DFT results

Task: estimate the vdW-DF3-opt2 result for Sc4N2O3 (space group C2/m, No. 12).
Answer: calculated band gap 1.91 eV

Q: What does HSE12 give for CdBeSe2 (space group Cm, No. 8) (under an applied pressure of 0.5 GPa)?
A: The calculated band gap is 2.80 eV.

Q: What does TASK give for BiSnF5 (space group C2/c, No. 15)?
A: The calculated band gap is 4.54 eV.

Task: estimate the LDA result for K3CsSe2 (space group P-4m2, No. 115).
Answer: calculated band gap 1.54 eV

Task: estimate the r2SCAN+SOC result for Mo3Ta (space group Immm, No. 71).
Answer: calculated band gap 0.00 eV

Task: estimate the HISS result for Ni5AsTe2 (space group I4/mmm, No. 139).
Answer: calculated band gap 0.00 eV

Task: estimate the HSE03 result for NbScSi (space group P4/nmm, No. 129).
Answer: calculated band gap 0.00 eV

Task: estimate the HLE17 result for HfSe2Br2 (space group P-1).
Answer: calculated band gap 1.66 eV

Task: estimate the MS2 result for AlLu3C (space group Pm-3m, No. 221) (fixed Sc3AlC cell).
Answer: calculated band gap 0.00 eV

Task: estimate the HSE06 result for ScPtGa (space group P63/mmc).
Answer: calculated band gap 0.00 eV

Task: estimate the HSE06 result for Hg3Mg3Se4Te2 (space group P3m1, No. 156).
Answer: calculated band gap 0.42 eV

Q: What does WC give for GaBP2 (space group P-4m2, No. 115)?
A: The calculated band gap is 0.19 eV.

Task: estimate the PBE0 result for MgO (space group Fm-3m, No. 225) ([110] axis strained by +1.6%, remaining dimensions unchanged).
Answer: calculated band gap 7.01 eV
Experimentally, unstrained MgO (Fm-3m) has a band gap of 7.83 eV.

Task: estimate the GW (G₀W₀@r2SCAN) result for Sr2SiGeO6 (space group P21, No. 4).
Answer: calculated band gap 6.64 eV

Task: estimate the r2SCAN result for MgCoGe (space group P4/nmm).
Answer: calculated band gap 0.00 eV

Task: estimate the r2SCAN+D3(BJ) result for PdAu (space group C2/m).
Answer: calculated band gap 0.00 eV